DFT results

We ran r²SCAN+D3(BJ)-ATM on NiAs-type magnesium telluride (P63/mmc) (applied [1-100]–[11-20] shear of +1.5%) and found that its lowest optical phonon frequency at Γ (imaginary shown as negative) is 95.06 cm-1, its ε_∞ (isotropic average) is 7.596 and its mean long-wavelength refractive index is 2.756.

When NbVMo2 (P4/mmm) is calculated with PBEsol, the lowest optical phonon frequency at Γ (imaginary shown as negative) is 192.8 cm-1, the phonon-limited basal-plane resistivity at 300 K is 4.865 μΩ cm, the ρ_c (phonon-limited, 300 K) is 4.902 μΩ cm, the electron-phonon interaction constant lambda is 0.294 and the electron mean free path at 300 K is 13.44 nm.

We ran N12 on RbHgAlF6 (P312) (in the unit cell of RbHgGaF6) and found that its lowest optical phonon frequency at Γ (imaginary shown as negative) is 63.08 cm-1.

When SrPdH6 (R-3m) is calculated with PBEsol, the lowest optical phonon frequency at Γ (imaginary shown as negative) is 92.45 cm-1, the ε_∞ (isotropic average) is 5.940, the mean long-wavelength refractive index is 2.437 and the Δn (n_e − n_o) is 0.081.

We ran HISS on Ca2Os2Ge2C (C2/m) and found that its lowest optical phonon frequency at Γ (imaginary shown as negative) is 113.0 cm-1.

When TiNi2 (Fd-3m) (under uniaxial strain of +1.6% in the [001] direction) is calculated with PBEsol, the lowest optical phonon frequency at Γ (imaginary shown as negative) is -40.18 cm-1.

When Ca3Sc4O9 (R-3) is calculated with PBEsol, the lowest optical phonon frequency at Γ (imaginary shown as negative) is -217.8 cm-1, the ε_∞ (isotropic average) is 4.392, the mean long-wavelength refractive index is 2.096 and the Δn (n_e − n_o) is 0.053.

When Fr2NbOF5 (I4mm) is calculated with PBEsol, the lowest optical phonon frequency at Γ (imaginary shown as negative) is 16.38 cm-1, the ε_∞ (isotropic average) is 2.352, the mean long-wavelength refractive index is 1.534 and the Δn (n_e − n_o) is 0.035.